Simulation summary

| crystal | symmetry | case | theory | remark | result |
|---|---|---|---|---|---|
| a single Al adatom on monolayer WS2 | - | - | transition-state theory on HSE06//r2SCAN+rVV10 with r2SCAN+rVV10's prefactor | the same calculation in r2SCAN+rVV10 missed its lab check on barriers; the program warned about an electronic state; only a scale, as the barrier is under 3 kT | jump rate per path along the easiest diffusion direction at 250 °C 2.2e+11 s⁻¹; jump rate per path along the easiest diffusion direction at 400 °C 4.1e+11 s⁻¹ |
| Si₀.₅Ge₀.₅(100)-2×1 with 1 ML of H (one on every dimer atom) | - | F atom (in F3S; bonded to S; F-S 1.75 Å; one of 2 alike) of reacted SF4 (split into F3S (on Ge) and F (on Si)), areal coverage of 0.82 per square nanometer | r2SCAN+rVV10 | one random arrangement of the alloy; other products may be lower | Δz above the uppermost heavy atom of the adsorbate-free surface 2.0 angstrom |
| amorphous Ga-Zn oxide (Ga:Zn = 2:1) | - | Zn atom (neighbours O at 1.93, 1.96 and 2.00 Å; H at 1.65 Å; nearest metal Ga at 2.81 Å; 1.65 Å from the defect) at interstitial H (charge -1; as H on metal; nearest metals Zn at 1.7 Å, Ga at 1.7 Å, Ga at 2.8 Å, Ga at 3.0 Å and Ga at 3.4 Å) | r2SCAN | such values missed their lab check; a learned potential made the glass; usually not the lowest form at this charge | ⁶⁷Zn NQCC (C_Q) 12.0 MHz; quadrupolar asymmetry 0.77 |
| monolayer-H-terminated diamond(111) (one H per top C) | - | Cl atom (in ClMoO2; bonded to Mo) of the adsorbed product of the step C-H* + MoO2Cl2 → C-MoO2Cl* + HCl, areal coverage of 1.14 per square nanometer | r2SCAN ΔSCF on r2SCAN+rVV10 geometries | not checked against measurements; the product may have lower forms | Cl 2p3/2 CLS in the initial-state approximation, relative to Cl bonded to Mo in isolated MoO₂Cl₂ molecules -1.45 eV |
| monoclinic HfO2 | P21/c | Ag on Hf's site, charge -2, spin 1/2, about C1 symmetry, nucleus: O with 2 Hf at 1.97 to 2.07 Å and 1 Ag at 2.07 Å, 2.07 Å from the atom with the most spin | DD-PBE0 on HSE06 geometries | - | isotropic hyperfine parameter a for ¹⁷O -54.9 MHz; electron–nuclear dipolar coupling constant T for ¹⁷O (A∥ = A_iso + 2T) -18.2 MHz; eQV_zz/h at the ¹⁷O nucleus -2.99 MHz; site spin magnetisation (Voronoi-cell integration) 0.107 electrons |
| a-InGaO (In:Ga = 1:2) | - | Ga atom (bonded to 5 O at 1.84 to 2.07 Å), defect-free, melt-quenched sample 5 | LAK on r2SCAN geometries | such values missed their lab check; a learned potential made the glass; the sign means little, as η is near 1 | NQCC C_Q for Ga-71 -15.5 MHz |
| Ta(110) with 0.8 Br per nm² on its terrace | - | etch step *Ta + *Br → TaBr(g) (the Ta is an adatom, and takes Br from the terrace), 1.23 nm² cell | r2SCAN+rVV10 | - | interatomic Ta-Br distance in the activated complex (bond made by the reaction) 3.09 angstrom; Ta–Br separation at the saddle point (shortest of 3 bonds broken in the reaction) 3.19 angstrom; length of the longest of 3 scissile Ta-Br bonds in the transition-state geometry 5.43 angstrom; lower limit of the imaginary vibrational frequency at the transition state 41 1/cm |
| a parallel bilayer of GeI2 in AbC AbC stacking | - | sites lettered from the bottom, anions in capitals | rev-vdW-DF2 with spin-orbit coupling | not checked against measurements | valence band maximum at 0.32 of the way from Γ to M relative to the upper vacuum level -5.870 eV; wavefunction weight on layer 1 from the bottom at the valence band edge E_v 50 %; wavefunction weight on layer 2 from the bottom at the valence band edge E_v 50 %; conduction band edge at Γ with respect to the vacuum level above the slab -3.973 eV; layer 1 character of the conduction-band minimum (bottom layer = 1) 50 %; layer 2 character of the conduction-band minimum (bottom layer = 1) 50 % |
| the reaction N(CH3)2* → CH3NCH2* + H* on Co/Si-terminated CoSi(100) precovered with 12.8 Si per nm² | - | 1.17 nm² cell | harmonic transition-state theory on optB88-vdW//rev-vdW-DF2 | the same calculation in rev-vdW-DF2 missed its lab check on clean surfaces' barriers; the barrier may be too high, as the path starts above the reactants' lowest state; the surface itself rearranges | log10 of the forward rate constant in s⁻¹ at 200 °C -1.2; log10 of the forward rate constant in s⁻¹ at 300 °C 1.3; log10 of the forward rate constant in s⁻¹ at 400 °C 3.2 |
| Mo(110), with half a layer of O in threefold hollows (2×1), then modified (added F: 7.2 per nm²) | - | recoil ejection of MoO from the surface, kick along the outward normal to the group MoO as a whole with ligands that it shared with its neighbours, which has 10 Mo-Mo, 1 Mo-F, 1 Mo-O and 2 O-Mo bonds to the surface and whose Mo lies 1.42 Å below the highest atom, 1.12 nm² cell at 0 K, one trajectory after a recoil of 15.35 eV, the departing fragment being the kicked atoms with any ligands that hung on them, less any that have broken away | r2SCAN molecular dynamics | - | sphere-integrated spin magnetization of the escaping fragment at 10.19 fs 0.00 μ_B; sphere-integrated spin magnetization of the escaping fragment at 22 fs 0.90 μ_B; sphere-integrated spin magnetization of the escaping fragment at 36.86 fs 0.92 μ_B; sphere-integrated spin magnetization of the escaping fragment at 50.81 fs 2.41 μ_B; sphere-integrated spin magnetization of the escaping fragment at 65.5 fs 2.49 μ_B; sphere-integrated spin magnetization of the escaping fragment at 84.01 fs 2.44 μ_B |
| AlH(CH₃)₂ on Al/Rh-terminated RhAl(110) in the presence of preadsorbed PF₃ (3.0 × 10¹⁴ cm⁻²) | - | periodic surface cell of 1.01 square nanometres | optB88-vdW//rev-vdW-DF2 | the same calculation in rev-vdW-DF2 missed its lab check on clean surfaces | E_ad (negative = bound) -2.17 eV |
| single-layer MoS₂ | - | one impact of a neutral 5 eV F atom, normal-incidence trajectory aimed 0.1 Å off the highest Mo, 1.77 Å from one top-layer S and 1.80 Å from another, slab at 0 K, depths from the highest host atom, positive downward | r2SCAN molecular dynamics | one trajectory, not a mean | substrate kinetic energy E_k at 106.8 fs 1.73 eV; substrate kinetic energy E_k at 251.5 fs 2.16 eV; substrate kinetic energy E_k at 390.4 fs 2.53 eV; substrate kinetic energy E_k at 517.7 fs 1.93 eV; substrate kinetic energy E_k at 661.4 fs 2.48 eV |
| bare (100)-oriented copper surface | - | ordered monolayer of the alkyne C12H5F17 (R-C≡CH → RCC* + ½ H2, R = 1H,1H,2H,2H-perfluorodecyl), surface density 2.25 molecules per nm², 1 in each cell | r2SCAN+rVV10 on rev-vdW-DF2 geometries | this kind of calculation missed its lab check; such changes were mostly too negative | Φ_coated − Φ_uncoated -0.30 eV |
| α-cristobalite SiO2(101) with 4.9 single silanols per nm² | - | reaction O-Mn(EtCp)* + H2S → O-Mn(SH)* + EtCpH (co-reactant's ligand exchange; following O-H* + Mn(EtCp)2 → O-Mn(EtCp)* + EtCpH; the grafted Mn is bonded to one O and one OH of the surface), 1.63 nm² cell | transition-state theory on r2SCAN+rVV10 | this method missed its lab check on barriers; the products lie above the transition state | log₁₀ of the first-order rate constant for reaction from the adsorbed state, in s⁻¹, at 300 °C 8.9; log₁₀ of the first-order rate constant for reaction from the adsorbed state, in s⁻¹, at 400 °C 9.3 |
| CH₃CH(CH₂)CH₃-precovered (3.6 nm⁻²), Al-terminated Al₃Ti(110) with adsorbed TiCl₄ | - | periodic surface cell of 1.4 square nanometres | optB88-vdW//rev-vdW-DF2 | the same calculation in rev-vdW-DF2 missed its lab check on clean surfaces | E_ad (negative = bound) -0.82 eV |
| wurtzite ZnO | P6₃mc | Re_Zn, overall spin moment 2 μB when the defect charge is +3, 3 μB when it is +2 | HISS | - | ΔQ (+3/+2) 3.80 amu^½ Å; largest atomic displacement between the +3 and +2 charge states 0.23 angstrom |
| ZrSiO₄ (amorphous) | - | one N2 molecule, at one cell's bottleneck, in a ring of 5 Zr, 4 Si and 9 O atoms, centred 1.87 Å from the nearest atom of the undisturbed glass, closest contact N to O 2.45 Å | PBE0-D3(BJ) on r2SCAN+rVV10 geometries | not checked against measurements; a learned potential made the glass; bonds of the glass change | E_TS − E_gas for permeation (TS: highest point of the easiest path through the glass, gas: free-gas reference state) 1.39 eV; overall diffusion barrier along the optimal minimum-energy path (MEP) through the glass, referenced to the lowest-energy site 1.16 eV |
| thermal ALD of ZrAl₃ on Al-terminated D0₂₃-ZrAl₃(110) from ZrF₄, then AlCl₃, then H₂ | - | doses: 10 Pa for 2 s then 100 Pa for 10 s then 100 Pa for 10 s, with 5 s purges | a mean-field microkinetic model on RPBE//rev-vdW-DF2 (worse than guessing on published processes) | this model missed its lab check; etching; that may be false, as this functional puts deposition too far uphill; the amount may depend on the film's assumed reach | net per-cycle Al growth at 300 °C -11 atoms/nm²; net per-cycle Zr growth at 300 °C -3.8 atoms/nm²; net per-cycle Al growth at 400 °C -11 atoms/nm²; net per-cycle Zr growth at 400 °C -3.8 atoms/nm² |
| Nb6 cluster adsorbed on the bare theta-TaN(0001) surface with Ta termination | - | energetically preferred 3D or upright adsorption geometry | PBEsol | - | shortest Nb-Nb internuclear distance in the cluster 2.41 angstrom; shortest interatomic distance to Ta in the surface 2.55 angstrom; total Bader charge of the cluster -0.11 e; sum of the Hirshfeld spin moments of the cluster atoms 0.0 μ_B; energy to detach the cluster from the support with its shape held frozen (positive if bound) 20.97 eV |
| dissociation of adsorbed Ir(C₂H₄) into adsorbed Ir and adsorbed C₂H₄ on Al/Ir-terminated IrAl(110) precovered with 5.9 AlCl/nm² | - | periodic surface cell of 1.02 square nanometres | harmonic transition-state theory on r2SCAN+rVV10//rev-vdW-DF2 | the same calculation in rev-vdW-DF2 missed its lab check on clean surfaces' barriers; an adsorbed state may be short-lived; the layer rearranges into a higher form than its reference, and a lower one may exist; only an estimate, as no saddle converged | log10 of the site-normalized backward rate constant in s⁻¹ at unit coverages, 300 °C -1.3 |
| rearranged form of fluorinated α-Al2O3(1-102), with terminal F and bridging F, after adsorbing 6.6 HF per nm² | - | reaction HF(g) → HF(surface, split or whole), in-plane supercell area: 1.22 nm2 | rev-vdW-DF2//r2SCAN+rVV10 | not checked against measurements; a rebuilt layer, which a real surface needn't reach | integral reaction energy at this coverage, averaged from zero coverage -1.15 eV; mean ΔE_rxn from 4.9 nm⁻² up to this coverage -0.73 eV |
| protonolysis reaction MoCl₅(g) + CH₃CH₂OH(g) → Mo(CH₃CH₂O)Cl₄(g) + HCl(g) | - | - | PW6B95-D3(BJ)//ωB97X-D3(BJ) | the same calculation in ωB97M-V missed its lab check on transition metals' reaction enthalpies | ΔH_rxn at 298 K -46.1 kJ/mol |
| β-Si₃N₄(0001) covered with NH₂ (6.0 nm⁻²) and NH (6.0 nm⁻²) | - | band of the N-H stretch of hydrogen-bonded NH bonded to two Si (the higher in wavenumber of 2 such; one mode per cell) at the reacting site after the step N-H* + SiHCl3 → N-SiHCl2* + HCl, slab model with a cell area of 1.5 nm² | rev-vdW-DF2 | such values missed their lab check in r2SCAN+rVV10; the product may have lower forms | band position (harmonic approximation) 3170 1/cm |
| CaO | Fm3̄m | stretched along [111], otherwise unconstrained | PBEsol | - | true tensile stress at 15% strain 29.6 GPa; true tensile stress at 17.5% strain 34.1 GPa |
| gaseous Ta(NMe2)4 | - | name: tetrakis(dimethylamido)tantalum | G0W0@ωB97X-D3(BJ)//ωB97X-D3(BJ) | not checked against measurements | ionisation energy of occupied level 1, counted from the highest, degenerate levels grouped 5.0 eV; ionisation energy of occupied level 2, counted from the highest, degenerate levels grouped 7.8 eV; ionisation energy of occupied level 3, counted from the highest, degenerate levels grouped 8.1 eV; ionisation energy of occupied level 4, counted from the highest, degenerate levels grouped 9.1 eV; ionisation energy of occupied level 5, counted from the highest, degenerate levels grouped 11.0 eV; ionisation energy of occupied level 6, counted from the highest, degenerate levels grouped 11.4 eV |
| the reaction CH3OH* → CH2OH* + H* on Ir(211) precovered with 1.6 (MeCp) per nm² | - | 1.82 nm² cell | r2SCAN+rVV10//rev-vdW-DF2 | the same calculation in rev-vdW-DF2 missed its lab check on clean surfaces' barriers; the clean surface's cell may differ in width | change in transition-state energy from the clean surface, with both energies relative to the gas 0.26 eV |
| SiH(SiH₃)(OH)-SiH₃ + HF₂⁻ + NH₄⁺ (aqueous Si–Si cleavage, Si cluster model) | - | 3 more waters included explicitly, 1 mol dm⁻³ etchant with its components already associated, proceeds associatively | LC-ωPBE-D3(BJ)/SMD//B3LYP-D4 | this method missed its lab check; the change with temperature is unreliable | per-bond log10 TST rate (rate in s⁻¹) for 1 M preassociated etchant at T = 80 °C -2.9 |
| cubic In₂O₃ | - | (Mo_In + v_In) complex, most stable geometry for each charge state | HSE06 | not checked against measurements | algebraically smallest eigenvalue of P_ij, the elastic dipole tensor, in the 0 charge state (positive if the crystal expands) -2.6 eV; median of the three elastic dipole tensor eigenvalues for the defect with charge 0 (positive when the crystal tends to expand) 1.0 eV; highest principal component of the elastic dipole tensor, P_max (charge state 0, positive for expansion of the host) 2.1 eV |
| cubic Y₂O₃ | Ia3̄ | (Si_Y + v_O) complex, charge 0, spin 1/2, on the Y site with 6 O at a mean 2.28 Å, about C1 symmetry, nucleus: O with 1 Si at 1.68 Å and 3 Y at 2.41 to 2.48 Å, 1.68 Å from the atom with the most spin | HSE06 | this charge is never the stable one | isotropic hyperfine parameter a for ¹⁷O -6.41 MHz; electron–nuclear dipolar coupling constant T for ¹⁷O (A∥ = A_iso + 2T) -7.34 MHz; eQV_zz/h at the ¹⁷O nucleus -2.51 MHz; η_EFG 0.40; site spin magnetisation (Voronoi-cell integration) 0.045 electrons; l = 0 projected spin population in the atom's PAW sphere 0.001 electrons |
| O vacancy with added NH near the interface of SiO2 on the polar faces of 4H-SiC | - | 0.7 Å from interface 2 on the amorphous SiO₂ side, C-face (0001̄) 4H-SiC/SiO₂ interface | r2SCAN | one site in one model; the defect moves or rebonds away from this site; its rebonding leaves an atom further out short of a bond; not checked against measurements | E_bind (>0 = bound) relative to free NH•, charge -2 before and after 4.82 eV |
| amorphous In-Ga-Zn-O (In:Ga:Zn = 3:2:1) | - | Zn atom (bonded to 4 O; 3.32 Å from the defect) at interstitial H (charge -1; as H on metal; nearest metals Zn at 1.8 Å, In at 1.8 Å, In at 2.7 Å, Zn at 3.3 Å and Zn at 3.3 Å) | LAK on r2SCAN geometries | such values missed their lab check; a learned potential made the glass; usually not the lowest form at this charge | ⁶⁷Zn NQCC (C_Q) 9.1 MHz |
| SiO₂ on Si₀.₇₅Ge₀.₂₅(110) strained to the silicon lattice | - | Si dangling bond (backed by three Si, a centre of the Pb family) near the interface, 0.9 Å into the Si0.75Ge0.25 from interface 1, total charge 0, reaction: Si• + H2 → Si-H + H | HSE06 | one path at one site in one model; this method missed its lab check | energy of the separated products relative to the separated reactants 1.10 eV |